* CsH in P63/mmc, (10-10) surface, 7.4 Å film: HSE06 vertical distance between the film's topmost and bottommost nuclei 5.750 angstrom, smallest interatomic separation 3.003 angstrom
* GaAu₅Ba₂ in I4mm, No. 107, (100) surface, 13.0 Å film: r2SCAN (remark: doubtful: the cells may differ in a second way, such as a distortion that only some of them made, so their differences needn't come from the stated change) vertical distance between the film's topmost and bottommost nuclei 12.57 angstrom